Computed values

Si-O bond breaking by HF(aq) in SiO2 modeled as a SiF3-OSiH3 cluster, no further explicit solvent waters, etchant at 1 M, associative pathway by LC-ωPBE-D3(BJ)/SMD//B3LYP-D4 (remark: this method missed its lab check) → ΔG‡ at 25 °C (maximum rise in G from the reactants or any prior minimum) 102.2 kJ/mol, log10 of the pseudo-first-order Eyring rate constant per bond in s⁻¹ at 25 °C and 1 mol/L etchant -5.1
gaseous Nb(CF3)Cl4⁻, doublet, anion of: tetrachloro(trifluoromethyl)niobium by ωB97X-D3(BJ) → d(Nb–C) 2.288 Å, min. Nb-Cl distance (centre to ligand) 2.306 Å, largest Nb–Cl separation between centre and ligand 2.420 Å, minimum bond angle θ(C–Nb–Cl) 82 °, largest carbon–niobium–chlorine bond angle 173 °, θ_min(Cl–Nb–Cl) 91 °